First-principles data

| compound | symmetry | experiment | theory | remark | formation energy per atom [eV per atom] |
|---|---|---|---|---|---|
| tetragonal TaS4 | P4/mcc, tetragonal | - | MS2 | doubtful: it includes the strain energy of another functional's geometry | -0.61 |
| tetragonal CaWO4 | I41/a, tetragonal | formation enthalpy = -387 kcal/mol (298 K) | LDA | - | -2.97 |
| CsKNa2 | P4/mmm | - | PBE+D3(BJ) | - | 0.04 |
| NaGaGe2O6 | C2/c | - | revPBE+D3(BJ) | doubtful: it includes the strain energy of another functional's geometry | -1.72 |